compound & symmetry & system & method & result \\
\hline
ordered SiAs$_{0.5}$P$_{0.5}$ & P$\bar{6}$m2 & temperature: 300 & r2SCAN+rVV10 & lattice thermal conductivity along the c axis at 300 K (BTE, r2SCAN) 2.50 W/mK \\
(010)-oriented Ba$_2$LaGaTeSe$_4$ surface & Ima2 & - & r2SCAN meta-GGA & E$_{surf}$ 0.41 J m-2 \\